[r2SCAN+rVV10] Co5Se8 in F-43m, (001) surface, 4.8-Å-thick slab: E_surf = 0.6 J/m²
[HISS] MgZr3N4 in I4/mmm, (100) surface, 4.5 Å film (remark: doubtful: it includes the strain energy of another functional's geometry): E_surf = 1.6 J/m²
[DFT (PBEsol)] Pd3In in P6_3/mmc, (10-10) surface, 9.8-Å-thick slab: E_surf = 1.4 J/m²
[MACE-MPA-0 (machine-learned potential)] Fe6Co2N in I4/mmm, (101) surface, 4.1-Å-thick slab: E_surf = 2.4 J/m²
[DFT (r2SCAN)] AgIn8 in I4/mmm, (101) surface, 8.2 Å film (remark: doubtful: the cells may differ in a second way, such as a distortion that only some of them made, so their differences needn't come from the stated change): E_surf = 0.4 J/m²
[SevenNet-0 (machine-learned potential)] Y2RhAl4Ge2 in I4/mmm, (100) surface, 6.2-Å-thick slab: E_surf = 1.0 J/m²
[r2SCAN+D3(BJ)-ATM] Nb4InTe4Se4 in F-43m, (001) surface, 11.0-Å-thick slab (remark: doubtful: it includes the strain energy of another functional's geometry): E_surf = 0.3 J/m²
[r2SCAN+rVV10] Cd2SeTe in Pmc2_1, (110) surface, 11.5-Å-thick slab (remark: doubtful: it includes the strain energy of another functional's geometry): E_surf = 0.4 J/m²